We ran MACE-MPA-0 (machine-learned potential) on barium cadmium oxide (Ba3CdO4) (Pm-3m) and found that its G_H is 35.25 GPa, its aggregate Young's modulus Y (VRH) is 90.18 GPa, its highest phonon frequency at q = 0 for the cell used in the calculation is 241.9 1/cm, its polycrystalline Poisson's ratio ν (Hill average) is 0.279, its longitudinal wave speed c_L in a polycrystal is 4.348 km s⁻¹ and its S-wave velocity of the polycrystalline material is 2.406 km s⁻¹. When lanthanum lutetium oxide (La3LuO6) (Cm) is calculated with SevenNet-l3i5 (machine-learned potential) (remark: doubtful: the cell is unstable against strain in DFT), the G_H is 34.01 GPa, the aggregate Young's modulus Y (VRH) is 89.77 GPa, the polycrystalline Poisson's ratio ν (Hill average) is 0.320, the longitudinal wave speed c_L in a polycrystal is 4.240 km s⁻¹, the S-wave velocity of the polycrystalline material is 2.183 km s⁻¹ and the elastic-constant Debye temperature T_D is 288.8 K. We ran PET-MAD-S 1.6 (machine-learned potential) on Pb3S2Se (C2/m) and found that its G_H is 25.56 GPa, its aggregate Young's modulus Y (VRH) is 66.10 GPa, its polycrystalline Poisson's ratio ν (Hill average) is 0.293, its longitudinal wave speed c_L in a polycrystal is 3.378 km s⁻¹, its S-wave velocity of the polycrystalline material is 1.828 km s⁻¹ and its elastic-constant Debye temperature T_D is 200.8 K. In experiments on AgI (β, P63mc), the shear modulus is 4.4 GPa and the Young's modulus is 12 GPa. We ran GFN1-xTB (tight binding) on silver iodide (AgI) (F-43m) and found that its G_H is 9.37 GPa, its aggregate Young's modulus Y (VRH) is 26.16 GPa, its elastic stiffness coefficient c11 is 49.88 GPa, its elastic stiffness coefficient c12 is 37.88 GPa, its elastic stiffness coefficient c44 is 12.63 GPa and its highest phonon frequency at q = 0 for the cell used in the calculation is 148.9 1/cm.